Relaxed structures from a DFT study of a Si vacancy near the interface of Al2O3 on Si(001)

They can include metastable forms and reference structures, such as a clean host or a free molecule. Learned potentials proposed many of the starting structures, and made any amorphous part.

A periodic cell (Al54H4O93Si103, charge -1, net moment 1 μB), relaxed in r2SCAN:
254
Lattice="10.8885 0 0 0 10.8885 0 0.0498 0.3116 31.9149" pbc="T T T"
O 1.392 4.235 0.079
O 3.987 7.107 0.133
Si 5.955 10.438 0.521
Si 8.332 2.592 0.565
Si 0.188 5.302 0.556
Si 5.061 5.934 0.551
Si 10.658 0.458 0.697
Si 2.511 3.191 0.739
Si 2.994 8.267 0.747
Si 7.686 8.772 0.676
Si 1.333 6.973 1.837
Si 6.821 1.354 1.86
Si 9.51 4.181 1.907
Si 6.75 6.985 1.878
Si 9.45 9.715 1.904
Si 1.376 1.559 2.001
Si 4.061 4.355 2.006
Si 4.257 9.693 2.038
Si 5.467 2.854 3.184
Si 8.149 5.602 3.205
Si 10.871 8.328 3.204
Si 2.78 0.166 3.282
Si 2.662 5.673 3.341
Si 8.157 0.152 3.374
Si 10.838 2.87 3.361
Si 5.488 8.282 3.413
Si 4.102 1.557 4.635
Si 6.798 4.232 4.593
Si 9.503 6.978 4.601
Si 1.347 9.687 4.603
Si 9.505 1.516 4.725
Si 1.333 4.265 4.678
Si 4.049 6.972 4.718
Si 6.829 9.661 4.743
Si 10.879 0.136 6.027
Si 5.431 0.175 6.028
Si 2.718 2.895 6.01
Si 8.133 2.901 6.029
Si 5.432 5.575 6.006
Si 10.86 5.634 6.008
Si 2.692 8.355 6.025
Si 8.189 8.303 6.059
Si 1.365 1.506 7.367
Si 6.774 1.539 7.405
Si 4.069 4.246 7.393
Si 9.512 4.262 7.373
Si 6.79 6.947 7.387
Si 1.337 6.994 7.386
Si 4.058 9.701 7.392
Si 9.507 9.693 7.429
Si 10.877 2.868 8.711
Si 2.72 5.636 8.74
Si 8.159 5.604 8.747
Si 5.426 8.329 8.75
Si 2.704 0.157 8.763
Si 8.096 0.159 8.794
Si 5.41 2.888 8.77
Si 10.89 8.355 8.765
Si 4.063 1.503 10.129
Si 9.508 1.526 10.104
Si 1.357 4.237 10.057
Si 6.803 4.246 10.106
Si 4.08 6.988 10.142
Si 9.507 7.004 10.087
Si 1.359 9.689 10.155
Si 6.692 9.702 10.205
Si 2.707 2.875 11.439
Si 10.877 5.607 11.378
Si 10.857 0.169 11.493
Si 8.127 2.86 11.471
Si 5.496 5.635 11.477
Si 2.743 8.365 11.536
Si 8.154 8.351 11.479
Si 5.278 0.161 11.644
Si 4.177 4.165 12.74
Si 9.455 4.344 12.728
Si 1.25 1.629 12.789
Si 1.348 6.915 12.751
Si 6.804 1.489 12.887
Si 6.821 7.035 12.887
Si 9.505 9.688 12.876
Si 3.781 9.803 13.17
Si 2.829 5.546 13.988
Si 10.778 3.026 14.096
Si 0.071 8.327 14.142
Si 5.497 2.875 14.239
Si 5.459 8.478 14.196
Si 8.155 0.15 14.31
Si 8.254 5.667 14.251
Si 1.889 9.697 14.844
Si 1.484 4.21 15.34
Si 4.242 6.866 15.305
Si 4.212 1.329 15.441
Si 9.63 1.565 15.548
Si 6.955 4.164 15.555
Si 9.65 7.009 15.66
Si 6.777 9.694 15.775
Si 0.826 0.564 16.006
Si 2.349 2.3 16.436
Si 2.768 8.174 16.496
Si 5.801 5.831 16.683
Si 0.578 5.873 16.7
O 1.56 7.165 17.036
Si 8.017 8.109 17.035
Si 5.643 0.512 17.08
Si 8.098 2.682 17.074
O 6.917 6.892 17.319
H 0.731 10.86 17.392
O 7.063 1.389 17.553
O 3.572 8.8 17.748
H 5.015 5.315 17.817
O 2.184 2.342 18.116
O 0.52 5.125 18.17
O 8.558 8.737 18.422
O 8.398 3.342 18.502
O 5.239 0.421 18.736
Al 1.638 0.858 19.18
Al 1.088 3.625 19.153
O 1.473 10.044 19.29
Al 7.047 0.886 19.407
Al 3.735 8.292 19.39
O 8.808 0.599 19.617
O 0.357 2.044 19.595
O 2.525 4.64 19.583
O 5.43 7.617 19.58
Al 1.18 6.039 19.737
O 5.442 4.687 19.849
O 7.938 5.61 19.856
Al 8.665 9.635 19.938
Al 6.272 6.158 20.005
O 2.267 7.474 19.955
Al 7.68 3.774 20.139
O 10.717 7.198 20.114
O 6.626 2.302 20.321
Al 0.866 8.775 20.342
O 6.928 10.165 20.331
Al 4.449 0.23 20.379
O 2.9 1.077 20.448
O 0.284 4.655 20.523
Al 9.877 1.603 20.595
Al 3.921 4.413 20.568
Al 9.138 6.63 20.694
O 4.285 9.418 20.655
O 10.18 9.611 20.822
Al 6.016 8.72 20.95
O 8.095 8.098 21.086
O 9.112 3.128 21.173
O 4.142 3.029 21.637
O 6.124 6.613 21.767
O 5.237 0.735 21.903
O 10.654 0.934 22.019
Al 2.805 1.898 22.018
O 3.419 5.493 21.992
Al 5.87 2.502 22.052
O 6.959 4.051 22.057
Al 10.456 4.407 22.103
O 1.399 9.199 22.107
O 9.109 5.685 22.226
O 1.526 3.115 22.362
Al 10.672 10.037 22.505
Al 4.671 6.462 22.729
O 6.208 9.135 22.724
O 7.378 1.663 22.914
Al 8.228 8.439 22.873
Al 6.672 10.926 22.885
Al 8.344 3.111 22.976
Al 2.189 4.638 22.96
O 0.734 5.596 23.027
Al 7.243 5.573 23.08
O 10.013 8.307 23.189
O 2.193 0.894 23.319
O 3.994 7.953 23.254
O 8.348 10.208 23.253
Al 2.44 8.75 23.404
Al 0.439 1.807 23.5
O 10.087 3.166 23.453
Al 10.916 6.976 23.925
O 7.669 7.149 23.947
O 5.313 2.738 23.969
O 5.5 5.574 23.975
O 10.753 10.829 24.233
O 7.964 4.349 24.31
Al 4.995 9.174 24.259
O 2.999 4.136 24.426
O 5.739 10.827 24.487
O 1.478 7.823 24.57
Al 4.765 4.211 24.697
O 3.207 9.747 24.719
Al 9.139 10.479 24.829
Al 2.165 0.443 25.074
Al 5.095 1.426 25.081
O 1.057 2.053 25.291
O 10.272 6.151 25.348
Al 8.883 5.065 25.586
Al 7.41 7.68 25.631
O 5.722 8.292 25.639
O 3.464 1.572 25.689
O 8.568 9.042 25.705
Al 2.334 3.153 25.843
O 8.556 0.6 26.189
Al 2.012 8.444 26.186
O 7.736 6.107 26.442
O 1.448 10.229 26.434
O 4.508 4.347 26.48
O 5.883 2.013 26.568
O 1.86 4.905 26.574
O 9.879 4.23 26.814
O 3.481 7.442 26.752
Al 0.29 5.753 26.91
Al 3.413 5.709 27.057
Al 7.362 1.372 27.185
O 0.808 7.529 27.179
Al 5.2 8.121 27.412
Al 8.235 9.76 27.362
O 2.752 2.887 27.725
Al 4.737 2.868 27.679
O 7.249 8.3 27.684
Al 0.419 10.874 27.739
Al 9.676 2.989 27.998
O 9.946 9.735 27.955
O 7.965 2.658 28.177
Al 7.62 6.599 28.168
O 7.061 10.894 28.233
O 10.619 1.531 28.334
O 5.658 6.547 28.26
O 4.69 9.435 28.375
O 9.438 6.903 28.535
Al 10.65 8.143 28.479
O 0.513 5.242 28.683
O 4.438 1.361 28.785
Al 1.909 4.206 28.831
O 3.324 5.285 28.838
O 1.797 10.954 28.944
Al 2.708 1.553 28.956
O 5.606 3.787 28.96
Al 5.457 10.757 29.133
O 7.959 5.236 29.294
Al 5.003 5.411 29.423
Al 7.289 3.646 29.533
Al 9.813 5.424 29.624
O 9.899 3.527 29.687
O 1.644 2.716 29.878
O 0.563 8.596 29.887
Al 10.851 2.096 30.189
Al 1.385 9.962 30.391
O 5.675 10.912 30.858
O 0.378 0.455 31.044
O 5.494 5.583 31.048
O 7.517 3.175 31.159
O 10.27 6.023 31.181
H 8.146 8.704 31.204
O 2.59 9.634 31.529
H 3.366 2.864 31.574
O 9.758 2.006 31.896

A periodic cell (Al54H4O93Si103), relaxed in r2SCAN:
254
Lattice="10.8885 0 0 0 10.8885 0 0.0498 0.3116 31.9149" pbc="T T T"
O 1.421 4.208 0.093
O 4.01 7.076 0.145
Si 5.987 10.41 0.517
Si 8.355 2.57 0.565
Si 0.216 5.275 0.561
Si 5.086 5.904 0.555
Si 10.687 0.439 0.699
Si 7.72 8.744 0.683
Si 2.541 3.164 0.75
Si 3.019 8.236 0.759
Si 6.852 1.324 1.866
Si 9.54 4.151 1.914
Si 1.363 6.94 1.854
Si 6.781 6.954 1.882
Si 9.483 9.69 1.913
Si 1.408 1.529 2.012
Si 4.091 4.327 2.022
Si 4.295 9.659 2.041
Si 5.501 2.822 3.194
Si 8.183 5.573 3.21
Si 0.015 8.301 3.217
Si 2.824 0.133 3.284
Si 8.191 0.126 3.386
Si 10.872 2.841 3.372
Si 2.693 5.645 3.364
Si 5.524 8.248 3.425
Si 4.14 1.52 4.647
Si 6.839 4.197 4.599
Si 9.54 6.941 4.61
Si 1.4 9.653 4.607
Si 9.546 1.484 4.741
Si 1.366 4.228 4.698
Si 4.09 6.941 4.744
Si 6.868 9.628 4.755
Si 0.056 0.105 6.027
Si 5.473 0.143 6.046
Si 2.756 2.852 6.026
Si 8.173 2.875 6.044
Si 5.475 5.528 6.022
Si 10.89 5.597 6.029
Si 2.733 8.33 6.053
Si 8.231 8.264 6.069
Si 1.401 1.479 7.401
Si 6.832 1.499 7.422
Si 4.123 4.177 7.41
Si 9.537 4.235 7.409
Si 1.389 6.939 7.402
Si 6.828 6.907 7.399
Si 9.598 9.637 7.409
Si 4.093 9.691 7.426
Si 8.216 0.118 8.748
Si 0.022 2.847 8.746
Si 2.771 5.562 8.746
Si 2.746 0.154 8.824
Si 5.458 2.824 8.813
Si 8.179 5.575 8.793
Si 0.057 8.295 8.785
Si 5.459 8.289 8.75
Si 9.558 1.48 10.131
Si 1.404 4.2 10.099
Si 4.121 6.916 10.138
Si 9.56 6.957 10.128
Si 6.838 9.65 10.103
Si 4.109 1.484 10.237
Si 6.81 4.212 10.154
Si 1.405 9.642 10.177
Si 0.045 5.571 11.431
Si 0.027 0.121 11.516
Si 8.151 2.818 11.482
Si 5.504 5.608 11.549
Si 2.753 8.236 11.527
Si 8.196 8.32 11.486
Si 5.486 10.928 11.549
Si 2.754 2.929 11.564
Si 9.563 4.207 12.736
Si 1.431 1.456 12.86
Si 6.777 1.49 12.893
Si 1.347 6.892 12.872
Si 6.934 6.941 12.911
Si 4.216 9.439 12.932
Si 9.479 9.706 12.885
Si 4.076 4.378 12.963
Si 10.861 2.864 14.089
Si 2.872 10.904 14.127
Si 5.406 2.901 14.224
Si 8.302 5.513 14.211
Si 10.812 8.262 14.161
Si 8.127 0.176 14.31
Si 2.781 5.814 14.428
Si 5.605 8.123 14.477
Si 1.411 4.141 15.393
Si 1.421 9.57 15.373
Si 6.765 4.298 15.541
Si 4.086 1.45 15.585
Si 9.484 1.645 15.563
Si 9.569 6.906 15.677
Si 6.826 9.707 15.773
Si 5.714 6.347 16.243
Si 2.571 7.775 16.424
Si 0.443 0.526 16.463
Si 2.138 2.236 16.593
Si 0.369 5.648 16.785
Si 5.601 0.447 17.097
Si 7.918 2.793 17.059
H 4.521 6.042 17.066
Si 8.049 8.141 17.051
O 1.452 6.85 17.198
O 6.879 6.966 17.26
O 6.939 1.438 17.526
O 3.617 8.316 17.518
H 0.124 0.265 17.897
O 0.287 4.924 18.248
O 2.2 2.303 18.254
O 8.611 8.723 18.438
O 8.316 3.371 18.484
O 5.178 0.359 18.725
O 1.644 9.967 19.224
Al 1.628 0.809 19.283
Al 1.056 3.582 19.259
Al 3.743 8.236 19.28
Al 7.016 0.886 19.416
O 2.499 4.658 19.483
O 5.48 7.666 19.46
O 8.777 0.615 19.618
O 0.35 2.004 19.694
O 5.382 4.748 19.658
Al 1.179 6.022 19.703
O 7.93 5.637 19.829
Al 6.257 6.182 19.887
O 2.284 7.445 19.924
Al 8.675 9.644 19.951
Al 7.658 3.797 20.135
O 10.724 7.185 20.083
O 6.587 2.32 20.29
Al 0.924 8.754 20.318
O 6.91 10.155 20.305
Al 4.416 11.054 20.401
O 2.884 1.02 20.522
Al 3.906 4.434 20.474
Al 9.833 1.597 20.64
O 0.369 4.654 20.623
O 4.269 9.349 20.603
Al 9.132 6.656 20.674
O 10.249 9.65 20.757
Al 6.011 8.677 20.931
O 8.129 8.134 21.083
O 9.087 3.145 21.152
O 4.15 3.05 21.553
O 6.075 6.677 21.662
O 5.216 0.729 21.892
O 3.4 5.492 21.926
Al 5.852 2.509 22.021
O 6.932 4.081 22.006
O 10.61 0.929 22.06
Al 2.864 1.895 22.059
Al 10.438 4.462 22.148
O 1.42 9.187 22.086
O 9.086 5.704 22.201
O 1.566 3.085 22.398
Al 10.696 10.024 22.497
Al 4.648 6.473 22.662
O 6.213 9.142 22.705
O 7.362 1.677 22.865
Al 8.334 3.12 22.95
Al 2.186 4.648 22.936
Al 8.222 8.458 22.877
Al 6.669 10.929 22.882
O 0.729 5.605 23.065
Al 7.237 5.585 23.057
O 3.993 7.954 23.244
O 10.015 8.308 23.159
O 2.208 0.866 23.32
O 8.353 10.225 23.25
O 10.081 3.181 23.432
Al 2.446 8.76 23.407
Al 0.465 1.829 23.488
O 5.288 2.738 23.928
O 5.497 5.573 23.892
Al 10.919 6.998 23.947
O 7.653 7.154 23.926
O 10.794 10.781 24.241
O 7.956 4.356 24.278
Al 4.999 9.169 24.258
O 3.007 4.164 24.405
O 5.738 10.831 24.473
O 1.477 7.843 24.573
Al 4.77 4.227 24.667
O 3.219 9.739 24.729
Al 9.169 10.471 24.825
Al 2.158 0.436 25.077
Al 5.092 1.432 25.065
O 1.061 2.064 25.27
O 10.258 6.157 25.351
Al 8.881 5.051 25.577
Al 7.417 7.674 25.629
O 5.73 8.288 25.632
O 3.464 1.58 25.674
O 8.582 9.031 25.685
Al 2.342 3.163 25.825
O 8.569 0.593 26.175
Al 2.029 8.447 26.192
O 7.731 6.09 26.428
O 1.466 10.23 26.448
O 5.899 2.02 26.541
O 4.524 4.354 26.453
O 1.865 4.902 26.559
O 3.495 7.438 26.749
O 9.88 4.214 26.8
Al 0.292 5.746 26.907
Al 3.417 5.704 27.046
Al 7.372 1.365 27.17
O 0.821 7.52 27.174
Al 8.248 9.752 27.346
Al 5.212 8.113 27.412
O 2.772 2.887 27.715
Al 4.754 2.869 27.662
O 7.269 8.286 27.661
Al 0.435 10.858 27.757
O 9.956 9.723 27.947
Al 9.689 2.977 27.997
O 7.978 2.642 28.175
Al 7.632 6.584 28.161
O 7.071 10.884 28.213
O 10.639 1.52 28.336
O 5.678 6.544 28.266
O 4.705 9.424 28.379
O 9.454 6.886 28.527
Al 10.661 8.133 28.473
O 0.523 5.224 28.674
O 4.463 1.355 28.771
Al 1.926 4.196 28.826
O 3.338 5.279 28.826
Al 2.732 1.548 28.946
O 5.622 3.782 28.947
O 1.822 10.947 28.953
Al 5.475 10.749 29.128
O 7.977 5.222 29.292
Al 5.017 5.402 29.418
Al 7.302 3.632 29.533
Al 9.829 5.409 29.625
O 9.915 3.511 29.688
O 1.669 2.709 29.874
O 0.578 8.596 29.876
Al 10.877 2.084 30.186
Al 1.414 9.948 30.395
O 5.702 10.895 30.857
O 0.408 0.443 31.05
O 5.506 5.552 31.049
O 7.538 3.159 31.162
O 10.302 5.999 31.184
H 8.19 8.669 31.215
O 2.602 9.601 31.548
H 3.394 2.837 31.585
O 9.782 1.986 31.904

A periodic cell (Al54H4O93Si103), relaxed in r2SCAN:
254
Lattice="10.8885 0 0 0 10.8885 0 0.0498 0.3116 31.9149" pbc="T T T"
O 1.426 4.231 0.078
O 4.023 7.114 0.158
Si 5.989 10.429 0.514
Si 8.358 2.586 0.571
Si 0.218 5.292 0.552
Si 5.09 5.928 0.555
Si 10.687 0.45 0.699
Si 2.546 3.185 0.732
Si 7.722 8.764 0.672
Si 3.018 8.263 0.767
Si 6.851 1.342 1.868
Si 9.547 4.172 1.913
Si 1.364 6.949 1.853
Si 6.79 6.978 1.875
Si 9.483 9.703 1.909
Si 1.416 1.552 1.998
Si 4.092 4.344 2.011
Si 4.296 9.7 2.041
Si 5.5 2.846 3.191
Si 8.193 5.602 3.208
Si 0.024 8.322 3.21
Si 2.833 0.182 3.292
Si 8.191 0.138 3.38
Si 10.883 2.861 3.364
Si 2.692 5.643 3.36
Si 5.522 8.274 3.408
Si 6.836 4.228 4.584
Si 9.556 6.965 4.612
Si 1.415 9.678 4.59
Si 9.555 1.499 4.718
Si 4.141 1.577 4.676
Si 1.373 4.226 4.717
Si 4.08 6.965 4.71
Si 6.861 9.649 4.751
Si 0.077 0.131 6.004
Si 5.463 0.166 6.042
Si 8.181 2.895 6.005
Si 0.027 5.621 6.03
Si 5.458 5.57 5.993
Si 2.736 8.344 6.032
Si 2.76 2.892 6.109
Si 8.236 8.292 6.061
Si 6.829 1.541 7.38
Si 9.556 4.236 7.365
Si 6.822 6.92 7.363
Si 1.399 6.983 7.416
Si 4.091 9.684 7.413
Si 9.614 9.684 7.378
Si 1.413 1.429 7.452
Si 4.106 4.326 7.464
Si 8.258 0.188 8.693
Si 0.054 2.88 8.724
Si 5.435 2.877 8.738
Si 8.162 5.56 8.715
Si 5.513 8.347 8.733
Si 0.018 8.3 8.774
Si 2.806 5.784 8.899
Si 2.701 10.872 8.899
Si 9.494 6.947 10.047
Si 6.914 9.713 10.033
Si 4.091 1.474 10.069
Si 9.581 1.521 10.101
Si 6.813 4.223 10.084
Si 1.403 4.277 10.067
Si 4.211 7.256 10.368
Si 1.327 9.416 10.373
Si 5.527 0.154 11.367
Si 2.729 2.851 11.389
Si 10.868 5.614 11.373
Si 8.194 8.32 11.448
Si 8.156 2.849 11.467
Si 5.551 5.642 11.493
Si 10.875 10.995 11.523
Si 4.21 9.393 12.339
Si 1.279 7.173 12.509
Si 4.117 4.22 12.683
Si 9.533 4.26 12.725
Si 1.419 1.47 12.791
Si 6.787 1.492 12.84
Si 6.947 6.935 12.894
Si 9.445 9.705 12.889
Si 2.749 5.694 13.821
Si 2.875 10.782 13.851
Si 5.527 8.415 14.041
Si 5.388 2.867 14.149
Si 10.862 2.916 14.054
Si 10.819 8.267 14.13
Si 8.094 0.174 14.293
Si 8.278 5.523 14.261
Si 4.12 6.989 15.189
Si 1.467 4.256 15.262
Si 1.427 9.642 15.291
Si 4.077 1.349 15.429
Si 9.482 1.661 15.515
Si 6.776 4.173 15.537
Si 9.587 6.915 15.686
Si 6.736 9.671 15.696
Si 0.477 0.605 16.325
Si 2.172 2.279 16.458
Si 5.63 5.902 16.611
Si 2.664 8.137 16.581
Si 0.532 5.799 16.726
Si 7.927 2.718 17.031
Si 7.942 8.081 17.006
Si 5.566 0.413 17.066
O 1.579 7.011 17.147
O 6.8 6.898 17.255
O 6.944 1.367 17.487
H 4.812 5.401 17.735
H 0.246 0.283 17.765
O 3.596 8.714 17.758
O 2.205 2.328 18.132
O 0.448 5.015 18.164
O 8.486 8.734 18.377
O 8.267 3.336 18.46
O 5.17 0.367 18.706
Al 1.628 0.836 19.217
Al 1.083 3.609 19.193
O 1.515 10.01 19.254
Al 7.019 0.878 19.382
Al 3.733 8.265 19.42
O 8.783 0.6 19.571
O 0.359 2.036 19.625
O 2.523 4.643 19.552
O 5.434 7.613 19.576
Al 1.173 6.03 19.716
O 5.441 4.684 19.8
O 7.928 5.612 19.834
Al 8.644 9.626 19.909
Al 6.266 6.155 20.003
O 2.259 7.457 19.974
Al 7.619 3.772 20.128
O 10.7 7.19 20.062
O 6.577 2.279 20.301
Al 0.866 8.765 20.327
O 6.903 10.159 20.294
Al 4.433 0.201 20.395
O 2.892 1.057 20.464
Al 3.921 4.412 20.546
O 0.3 4.657 20.54
Al 9.845 1.595 20.585
Al 9.128 6.627 20.677
O 4.279 9.393 20.678
O 10.177 9.615 20.774
Al 6.021 8.707 20.951
O 9.076 3.122 21.131
O 8.086 8.104 21.067
O 4.141 3.025 21.612
O 6.116 6.609 21.76
O 5.221 0.719 21.91
O 10.625 0.923 22.007
Al 2.814 1.894 22.028
O 6.937 4.046 22.034
O 3.418 5.484 21.973
Al 5.854 2.487 22.051
Al 10.45 4.423 22.109
O 1.386 9.196 22.087
O 9.096 5.681 22.205
O 1.533 3.105 22.358
Al 10.652 10.027 22.487
Al 4.661 6.456 22.726
O 6.218 9.128 22.72
O 7.37 1.659 22.89
Al 8.335 3.107 22.947
Al 8.214 8.436 22.87
Al 6.669 10.921 22.895
Al 2.186 4.635 22.953
O 0.73 5.596 23.028
Al 7.232 5.567 23.077
O 3.988 7.951 23.246
O 10.005 8.294 23.156
O 8.354 10.207 23.241
O 2.184 0.879 23.308
O 10.079 3.159 23.416
Al 2.432 8.756 23.39
Al 0.435 1.798 23.483
Al 10.911 6.978 23.925
O 7.665 7.14 23.941
O 5.303 2.725 23.958
O 5.496 5.562 23.964
O 10.757 10.816 24.218
O 7.964 4.34 24.288
Al 4.987 9.166 24.263
O 2.999 4.132 24.416
O 5.739 10.818 24.488
O 1.469 7.831 24.559
Al 4.763 4.201 24.695
O 3.204 9.745 24.71
Al 9.144 10.475 24.824
Al 2.154 0.437 25.068
Al 5.088 1.416 25.082
O 1.05 2.052 25.271
O 10.266 6.142 25.34
Al 8.879 5.051 25.578
Al 7.411 7.672 25.632
O 5.72 8.282 25.634
O 3.454 1.566 25.679
O 8.572 9.035 25.69
Al 2.328 3.148 25.836
O 8.559 0.595 26.18
Al 2.009 8.437 26.181
O 7.734 6.091 26.435
O 1.446 10.222 26.43
O 4.51 4.34 26.475
O 5.883 2.008 26.562
O 1.86 4.897 26.56
O 3.48 7.434 26.747
O 9.877 4.216 26.804
Al 0.288 5.74 26.903
Al 3.409 5.7 27.052
Al 7.364 1.365 27.18
O 0.807 7.516 27.17
Al 5.2 8.11 27.41
Al 8.24 9.75 27.352
O 2.754 2.879 27.721
Al 4.742 2.865 27.68
O 7.258 8.285 27.665
Al 0.424 10.86 27.744
Al 9.68 2.978 27.997
O 9.949 9.723 27.951
O 7.969 2.644 28.181
Al 7.625 6.585 28.163
O 7.065 10.882 28.222
O 10.628 1.521 28.334
O 5.665 6.54 28.26
O 4.697 9.422 28.38
O 9.443 6.89 28.534
Al 10.654 8.131 28.475
O 0.516 5.225 28.675
O 4.446 1.352 28.782
Al 1.914 4.194 28.834
O 3.328 5.276 28.833
O 1.806 10.941 28.945
Al 2.715 1.542 28.951
O 5.612 3.779 28.963
Al 5.466 10.748 29.128
O 7.967 5.224 29.294
Al 5.008 5.403 29.421
Al 7.296 3.635 29.538
Al 9.82 5.413 29.623
O 9.907 3.513 29.688
O 1.656 2.704 29.882
O 0.575 8.586 29.879
Al 10.863 2.083 30.184
Al 1.4 9.946 30.391
O 5.7 10.907 30.855
O 0.394 0.443 31.047
O 5.5 5.576 31.048
O 7.537 3.174 31.171
O 10.292 6.007 31.181
H 8.19 8.693 31.203
H 3.402 2.864 31.565
O 2.588 9.617 31.551
O 9.781 1.998 31.907
